Simulation summary

| Crystal | Symmetry | Case | Method | Result |
|---|---|---|---|---|
| C14 Os$_2$Sc | - | +1.5% uniaxial strain along [1-100] | DFT-PBE | density of states N(E) averaged over approximately E$_F$ ± 0.4 eV 0.934 states/eV per atom |
| CdHgZnTe3 | Imm2 | - | DFT-r2SCAN | lattice parameter a 4.519 Å; unit-cell edge length b 4.528 Å; unit-cell edge length c 19.35 Å; ρ 6.384 g/cm3; average nearest-neighbor distance 2.752 Å; shortest Te–neighbor distance in the first coordination shell 2.678 Å |